GeAs₂S₂Te₂ (R3m), pressurized to 1.5 GPa by rVV10 → volume 24.2 Å³ per atom